aminated m-HfO2(001) with 3.8 bridging NH2/nm² and 3.8 bridging OH/nm², F atom (bonded to N of the surface) of reacted F2 (split into F (on N) and F (on Hf)), coverage 0.95 per nm² by r2SCAN on r2SCAN+rVV10 geometries (remark: the surface is metastable, as it has a lower form; other products may be lower; less sure, as electrons probably drifted into a level that the hole pulls down) => Q_Bader of F (final state, incl. core-hole charge) 0.17 e, ΔN_Bader of the adsorbate (core-hole state minus ground state, overestimates charge transfer) 0.47
fluorinated α-Al2O3(1-102) (8.2 nm⁻² terminal F, 8.2 nm⁻² bridging F), surface F atom (bonded to 2 Al; 1.4 Å below the adsorbate-free surface's top heavy atom) beside reacted HfCl4 (split into Cl3Hf (on F) and Cl (on Al)), coverage 0.82 per nm² by r2SCAN on r2SCAN+rVV10 geometries (remark: the surface is metastable, as it has a lower form; other products may be lower) => F Bader charge (ground state) -0.87 e, Q_Bader of F (final state, incl. core-hole charge) -0.05 e
an extra F atom in amorphous Ta4N, in one cell, at the most stable site, with nearby atoms Ta 2.06, Ta 2.16, Ta 2.19 Å away by r2SCAN (remark: a most stable site has a host atom moved to another place, and a lower one may have been missed; a learned potential made the glass) => net Bader charge of the fluorine atom -0.83 e, F partial volume (approx.) 11.5 Å³, largest displacement of any host atom (here N) 1.92 Å